Simulation summary

When an O atom (bonded to 2 Ga and 1 Zn at 1.83 to 1.94 Å) in amorphous InGaZnO4 of low density (5.24 g/cm³) (defect-free, quenched sample 6) is calculated with r²SCAN with semicore states (remark: such values missed their lab check; a learned potential made the glass), the quadrupole coupling C_Q of ¹⁷O is 5.36 MHz. When an O atom (bonded to 1 In, 1 Ga and 1 Zn; 3.21 Å from the defect) at interstitial H (charge -1; as H on metal; nearest metals In at 1.7 Å, Zn at 1.9 Å, Ga at 2.3 Å, Ga at 2.9 Å and In at 3.3 Å) in amorphous In-Ga-Zn oxide (In:Ga:Zn = 1:3:2) is calculated with LAK on r²SCAN geometries (remark: such values missed their lab check; a learned potential made the glass; usually not the lowest form at this charge), the quadrupole coupling C_Q of ¹⁷O is 4.24 MHz. We ran HSE06 on r²SCAN geometries on an O atom (bonded to 3 Ga; 1.87 Å from the defect) at an O vacancy holding one H (charge -1; as H on metal; the missing O was bonded to 3 Ga; nearest metals Ga at 1.6 Å, In at 1.8 Å, Ga at 2.1 Å, Ga at 3.1 Å and Ga at 3.4 Å) in amorphous In-Ga mixed oxide with a molar In-to-Ga ratio of 1:5 (remark: such values missed their lab check; a learned potential made the glass; metals trap two of the electrons, and in HSE06 such forms are almost never as stable as charge +1) and found that its quadrupole coupling C_Q of ¹⁷O is 5.92 MHz. When an O atom (bonded to 3 In at 2.06 to 2.15 Å) in amorphous InGaZnO_x (In/Ga/Zn molar ratio 10/1/1) (pristine structure from quench run 2) is calculated with HSE06 on r²SCAN geometries (remark: such values missed their lab check; a learned potential made the glass), the quadrupole coupling C_Q of ¹⁷O is 5.29 MHz. We ran r2SCAN on an O atom (neighbours In at 2.08 Å (which has 5 O), In at 2.16 Å (6 O), In at 2.19 Å (6 O); 2.93 Å from the defect) at an O vacancy holding one H (charge -1; as H on metal; the missing O was bonded to 1 In and 2 Ga; nearest metals Ga at 1.8 Å, In at 2.1 Å, Ga at 2.7 Å, In at 3.2 Å and Zn at 3.3 Å) in amorphous In-Ga-Zn oxide (In:Ga:Zn = 2:1:1) (remark: such values missed their lab check; a learned potential made the glass; it may ionize in a larger cell; metals trap two of the electrons, and in HSE06 such forms are almost never as stable as charge +1; includes a lasting rearrangement of the glass; the sign means little, as η is near 1) and found that its quadrupole coupling C_Q of ¹⁷O is 5.44 MHz and its field-gradient asymmetry η is 0.99. When an O atom (bonded to 1 In and 3 Zn; 3.34 Å from the defect) at an O vacancy holding one H (charge -1; as H on metal; the missing O was bonded to 4 Zn; nearest metals Zn at 1.5 Å, Zn at 1.7 Å, In at 2.1 Å, Zn at 2.7 Å and Zn at 3.3 Å) in amorphous InGaZnO_x (In/Ga/Zn molar ratio 1/1/4) is calculated with LAK on r²SCAN geometries (remark: such values missed their lab check; a learned potential made the glass; it may ionize in a larger cell; metals trap two of the electrons, and in HSE06 such forms are almost never as stable as charge +1), the quadrupole coupling C_Q of ¹⁷O is 2.78 MHz. When an O atom (bonded to 3 In and 1 Zn at 1.92 to 2.24 Å) in amorphous InGaZnO_x (In/Ga/Zn molar ratio 4/2/3) (pristine structure from quench run 3) is calculated with LAK on r²SCAN geometries (remark: such values missed their lab check; a learned potential made the glass), the quadrupole coupling C_Q of ¹⁷O is 2.62 MHz. When an O atom (bonded to 3 Ga; 3.42 Å from the defect) at an O vacancy holding one H (charge -1; as H on metal; the missing O was bonded to 3 Ga; nearest metals Ga at 1.1 Å, Ga at 1.6 Å, Ga at 2.5 Å, Ga at 3.1 Å and Ga at 3.4 Å) in amorphous Ga2O3 is calculated with LAK on r²SCAN geometries (remark: such values missed their lab check; a learned potential made the glass; metals trap two of the electrons, and in HSE06 such forms are almost never as stable as charge +1), the quadrupole coupling C_Q of ¹⁷O is 5.63 MHz. We ran LAK on r²SCAN geometries on an O atom (bonded to 3 In at 2.03 to 2.07 Å) (the lower in coupling of 2 such) in amorphous In2O3 (pristine structure from quench run 2) (remark: such values missed their lab check; a learned potential made the glass) and found that its quadrupole coupling C_Q of ¹⁷O is 4.23 MHz. When an O atom (bonded to 2 In and 1 Ga at 1.85 to 2.09 Å) in amorphous InGaZnO_x (In/Ga/Zn molar ratio 4/1/1) (pristine structure from quench run 4) is calculated with HSE06 on r²SCAN geometries (remark: such values missed their lab check; a learned potential made the glass), the quadrupole coupling C_Q of ¹⁷O is 6.18 MHz. We ran r2SCAN on an O atom (bonded to 1 In, 1 Ga and 1 Zn at 1.81 to 2.12 Å) in amorphous InGaZnO_x (In/Ga/Zn molar ratio 5/1/3) (pristine structure from quench run 3) (remark: such values missed their lab check; a learned potential made the glass) and found that its quadrupole coupling C_Q of ¹⁷O is 5.29 MHz and its field-gradient asymmetry η is 0.50. We ran HSE06 on r²SCAN geometries on an O atom (bonded to 2 Ga and 1 Zn; 3.89 Å from the defect) at an O vacancy holding one H (charge -1; as H on metal; the missing O was bonded to 3 Ga; nearest metals Ga at 1.4 Å, Ga at 1.6 Å, Ga at 2.2 Å, Ga at 3.4 Å and Zn at 3.4 Å) in amorphous Ga-Zn mixed oxide with a molar Ga-to-Zn ratio of 2:1 (remark: such values missed their lab check; a learned potential made the glass; metals trap two of the electrons, and in HSE06 such forms are almost never as stable as charge +1) and found that its quadrupole coupling C_Q of ¹⁷O is 6.22 MHz. When an O atom (bonded to 2 In and 2 Zn; 3.54 Å from the defect) at an O vacancy (charge 0; the missing O was bonded to 2 In and 2 Zn; nearest metals Zn at 1.6 Å, Zn at 1.7 Å, In at 1.9 Å, In at 2.6 Å and Ga at 3.4 Å) in amorphous InGaZnO_x (In/Ga/Zn molar ratio 2/1/2) is calculated with HSE06 on r²SCAN geometries (remark: such values missed their lab check; a learned potential made the glass; the sign means little, as η is near 1), the quadrupole coupling C_Q of ¹⁷O is -1.14 MHz. We ran LAK on r²SCAN geometries on an O atom (bonded to 1 In and 3 Zn; 3.18 Å from the defect) at an O vacancy (charge +2; the missing O was bonded to 2 In and 2 Zn; nearest metals Zn at 2.0 Å, In at 2.4 Å, In at 2.4 Å, Zn at 3.0 Å and Ga at 3.4 Å) in amorphous InGaZnO_x (In/Ga/Zn molar ratio 1/1/2) (remark: such values missed their lab check; a learned potential made the glass; includes a lasting rearrangement of the glass) and found that its quadrupole coupling C_Q of ¹⁷O is 2.26 MHz.